Calculated properties

FeCo$_2$NiB$_2$ (iron cobalt nickel boride) (Cm, monoclinic), -2% biaxial strain parallel to (010) | GGA-PBEsol (remark: doubtful) | magnetic moment per atom: 0.57 μ_B/atom
CaMnO$_3$ (calcium manganate) (Pnma, orthorhombic) | PW91 (remark: not the ground state) | magnetic moment per atom: 0.60 μ_B/atom
ReSbBr (P$\bar{6}$m2, hexagonal) | HSEsol | magnetic moment per atom: 0.49 μ_B/atom
CuAlCr$_2$S$_6$ (copper aluminum chromium sulfide) (R3, rhombohedral) | LDA | magnetic moment per atom: 0.42 μ_B/atom
HfVS$_4$ (hafnium vanadium sulfide), atomically thin sheet, in the unit cell of HfVSe$_4$ | LDA | magnetic moment per atom: 0.17 μ_B/atom
LaFeO$_3$ (lanthanum orthoferrite) (P3m1, trigonal), in the unit cell of LaScO$_3$ | GGA-PBEsol | magnetic moment per atom: 1.00 μ_B/atom [observed: unstrained LaFeO3 (orthorhombic perovskite, Pnma): saturation moment per atom 0.0088 μB (single crystal, in a saturating field, weak ferromagnetic moment of canted antiferromagnet, bulk)]
gamma′-Ni3Al (Pm-3m) | LDA | magnetic moment per atom: 0.13 μ_B/atom [observed: saturation moment per atom 0.0575 μB (L12)]
Li3Fe3PdO8 (R-3m), +1.6% biaxial strain in the (0001) plane | revTPSS | magnetic moment per atom: 1.00 μ_B/atom
Ni$_2$CrGa$_3$O$_8$ (nickel chromium gallium oxide) (P1, triclinic) | r²SCAN | magnetic moment per atom: 0.00 μ_B/atom
NdTaO$_4$ (neodymium orthotantalate) (P2/c, monoclinic), -2% biaxial strain parallel to (010) | GGA-PBEsol | magnetic moment per atom: 0.50 μ_B/atom
Fe$_3$AsO$_7$ (R3m, rhombohedral) | PBE+U | magnetic moment per atom: 0.00 μ_B/atom
BiPFe$_2$O$_6$ (R3m, rhombohedral), FM | PBE+U | magnetic moment per atom: 1.00 μ_B/atom
Cr$_4$B$_6$O$_{15}$ (P1, triclinic) | PBE+U | magnetic moment per atom: 0.00 μ_B/atom
CuMnSb (copper manganese antimonide) (I$\bar{4}$m2, tetragonal), +2% biaxial strain parallel to (100) | rev-vdW-DF2 | magnetic moment per atom: 0.00 μ_B/atom
ReNiGe (rhenium nickel germanide) (F$\bar{4}$3m, cubic) | GGA-PBEsol | magnetic moment per atom: 0.32 μ_B/atom
MnSe (manganese(II) selenide) (P6$_3$mc, hexagonal) | PBE0 (remark: not the ground state) | magnetic moment per atom: 2.50 μ_B/atom
Fe$_5$NiO$_8$ (iron nickel oxide) (R$\bar{3}$m, rhombohedral), +0.75% biaxial strain parallel to (10$\bar{1}$0) | GGA-PBE (remark: not the ground state; doubtful) | magnetic moment per atom: 0.71 μ_B/atom
Mn$_2$CoGaN (manganese cobalt gallium nitride) (P4/mmm, tetragonal), applied [100]–[001] shear of +2.25% | GGA-PBE | magnetic moment per atom: 0.55 μ_B/atom
NiO (nickel monoxide) (R$\bar{3}$m, rhombohedral), applied [11$\bar{2}$0]–[1$\bar{1}$00] shear of +5.4% | GGA-PBE | magnetic moment per atom: 0.00 μ_B/atom
Bi$_2$MnFeO$_6$ (bismuth manganese iron oxide) (R3, rhombohedral), +3% biaxial strain parallel to (0001) | GGA-PBEsol | magnetic moment per atom: 0.70 μ_B/atom
Mn-Fe-Pd compound MnFePd$_6$ (P4/mmm, tetragonal) | GGA-PBE | magnetic moment per atom: 1.11 μ_B/atom
Ru-Ni-Ga compound RuNi$_2$Ga (Fm$\bar{3}$m, cubic), under 12 GPa | GGA-PBE | magnetic moment per atom: 0.26 μ_B/atom
Bi$_3$Mn$_2$FeO$_9$ (bismuth manganese iron oxide) (C2/m, monoclinic) | r²SCAN | magnetic moment per atom: 0.87 μ_B/atom
FeNi3Si2 (P-3m1) | GGA-PBE | magnetic moment per atom: 0.18 μ_B/atom